Mo Σ3(111) grain boundary with S substituted at the tight site
functional: r2SCAN (our DFT code, on a learned potential's structure, coarse mesh)
energy of segregation per defect: -2.75 eV
γ$_{GB}$: -0.274 J/m^2

Pt hopping along O-Si⁴⁺-O in amorphous SiO2, model C (around 60: Si-O-Si 131° and 129°)
functional: PET-MAD (a learned potential)
energy of formation relative to the atom in the silicon crystal: 3.51 eV
E$_{mig}$: 2.72 eV

(10$\bar{1}$1) grain boundary in Ru with O at interstitial site 1, in a 2-fold supercell
functional: LDA (SIESTA, on a learned potential's structure, basis: double-ζ polarised, transmission mesh ang: 130)
specific resistance: 0.5628 fΩ m²

Σ5(310) GB in W with Si substituted at the compressed site
functional: DFT-r2SCAN
energy of segregation per defect: -0.0260 eV
grain-boundary free volume: 1.14 angstrom
specific resistance: 2.020 fΩ m²

oxygen on a monolayer of Os on Pt on Os(0001) at +4% strain
functional: PET-MAD (a learned potential)
O adsorption energy at 1/4 ML coverage: -4.57 eV
O adsorption energy (θ = 1/4 → 1/2 ML): -3.78 eV
E$_{ads}$(O) from 1/2 to 1 ML: -2.93 eV
out-of-plane O vibration frequency at 1/4 monolayer: 402 1/cm

oxygen on the (110) face of tungsten after a 4-langmuir dose of O$_{2}$ at 200 K
functional: the mean of r2SCAN and BEEF-vdW
adsorption energy of the last O atoms added: -3.76 eV
⟨E$_{ads}$(O)⟩: -3.95 eV

+5%-strained silver (111) surface with adsorbed O atoms
functional: PET-MAD (a learned potential)
O adsorption energy at 1/4 ML coverage: -1.69 eV
O adsorption energy (θ = 1/4 → 1/2 ML): -0.573 eV
E$_{ads}$(O) from 1/2 to 1 ML: 0.801 eV
out-of-plane O vibration frequency at 1/4 monolayer: 295 1/cm

Ga for Si in plane 4 (site 4, with 4 Si as neighbours) at a contact of amorphous Ti0.33Si0.67 on Si, sample 1
functional: DFT-r2SCAN
volume change on adding the dopant: 0.468 Å³
energy remaining after the dopant is removed: 8e-05 eV
unrecovered volume change after removing the dopant (magnitude): 0.23 Å³

oxygen on a monolayer of V on Ru(0001)
functional: r2SCAN (our DFT code)
O adsorption energy at 1/4 ML coverage: -6.48 eV
O adsorption energy (θ = 1/4 → 1/2 ML): -5.10 eV
E$_{ads}$(O) from 1/2 to 1 ML: -4.15 eV
work function change at 1/4 ML: -0.33 eV
out-of-plane O vibration frequency at 1/4 monolayer: 512 1/cm

a Σ5(210) grain boundary in Cu with S for its roomy atom
functional: LDA (SIESTA, on a learned potential's structure, single-ζ)
specific resistance: 0.8309 fΩ m²

Ru (11$\bar{2}$4) GB with a vacancy at the compressed site
functional: PET-MAD (a learned potential, grain ang: 16, relaxed ang: 12)
energy of segregation per defect: -0.952 eV
γ$_{GB}$: 2.32 J/m^2
grain-boundary free volume: 0.329 angstrom

C hopping along Si⁰-Si³⁺-O at a Si(110)/SiO2 interface, model A (entry 62: Si-Si 2.34 Å, Si-O-Si 150°)
functional: DFT-HSE06
reaction energy ΔE for the diffusion step: 4.00 eV
E$_{mig}$: 4.24 eV

silicon contacted by amorphous Co$_{0.50}$Si$_{0.50}$ (sample 3) with Ga in place of Si at site 4 of plane 3 (4 neighboring Si atoms)
functional: r2SCAN (VASP, unrelaxed)
segregation energy E$_{seg}$ from the bulk: -0.306 eV
change in electron Schottky barrier height: 0.534 eV

a Σ3(111) grain boundary in Cu with C in hole 1 and its roomy atom taken out and O for its tight atom, in a 7-fold cell
functional: PET-MAD (a learned potential)
energy of segregation per defect: -0.293 eV
γ$_{GB}$: 0.149 J/m^2
grain-boundary free volume: 0.601 angstrom

S hopping along Si⁴⁺-O-Al(for Si⁴⁺) in amorphous SiO2, model B (across 1: Si-O-Si 114°) at -2.1% strain with charge -1
functional: DFT-HSE06
formation energy E$_{f}$ with respect to the atom in crystalline silicon and a host of the same charge: 0.734 eV
reaction energy ΔE for the diffusion step: -0.305 eV
E$_{mig}$: 0.738 eV

O on Y(0001)
functional: the mean of r2SCAN and BEEF-vdW
O adsorption energy at 1/4 ML coverage: -6.35 eV
O adsorption energy (θ = 1/4 → 1/2 ML): -6.36 eV
E$_{ads}$(O) from 1/2 to 1 ML: -6.43 eV
work function change at 1/4 ML: 0.17 eV
out-of-plane O vibration frequency at 1/4 monolayer: 203 1/cm
surface–subsurface layer swap energy with adsorbed O: 0.00 eV atom⁻¹